| crystal | symmetry | system | method | remark | volume [Å³ per atom] |
|---|---|---|---|---|---|
| CaSSeSr | #160 | - | MACE-MPA-0 (machine-learned potential) | - | 27.2 |
| Ga4SbAs3 | Cm | +1.5% uniaxial strain along [001] | DFT-LDA | - | 24.1 |
| IrLa$_6$O$_{12}$ | #148 | - | DFT (PBEsol) | - | 15.6 |
| PtTe$_4$Ti | #10 | under 0.5 GPa | DFT-LDA | - | 25.2 |
| Ga$_2$ScSe$_6$Y$_3$ | #8 | +0.8% isotropic strain within the (100) plane | HISS | - | 24.6 |
| LiVTe2 | P3m1 | - | SevenNet-l3i5 (machine-learned potential) | - | 23.8 |
| Co$_2$HgRhSc$_4$ | #166 | - | r2SCAN meta-GGA | doubtful | 17.6 |
| PbSn$_3$Te$_4$ | #221 | - | r2SCAN meta-GGA | - | 33.0 |